First-principles data

Crystal, Symmetry, Case, Functional, Remark, Result
Ba2CuO4Pd, P2_1/m, temperature: 1600, "PET-OMat, by classical dynamics at 300 K", -, linear thermal expansion at 300 K in dynamics under a universal potential 16.6 10⁻⁶/K
CrF4Rb, P4/mmm, -, r2SCAN+U, -, volume 15.7 Å³/atom
CsCrBr4, C2/c, -, PBE, -, computed band gap 1.53 eV
NaNi2F8, P-1, -, r2SCAN+rVV10, the magnetic order is undecided, net magnetic moment 0.09 μB/atom